Simulation summary

According to r2SCAN+rVV10, Ge1 Li2 Pb1 Te4 (space group Cm) has an energy of formation of -0.55 eV/atom. According to r2SCAN, Cl6 H3 Tl1 (space group R3m) has a r2SCAN gap without the coupling of 2.12 eV. At the r2SCAN level, Bi2Cu(SeO3)4 (space group P21/c) shows a shear modulus of 20.2 GPa, a Young's modulus of 52.0 GPa, a Poisson ratio of 0.29, a density of 5.56 g/cm³, a hydrostatic bulk modulus of 38.0 GPa and a universal anisotropy index of 2.1. At the r2SCAN shifted to the HSE06 gap level, Cs4RuO5 (space group C2) shows a refractive index at long wavelengths of 1.93, an electronic permittivity of 3.73, a refractive index at 589 nm of 2.02, a birefringence at long wavelengths of 0.149, a birefringence at 589 nm of 0.229 and an onset of direct absorption at 1 per μm of 2.61 eV.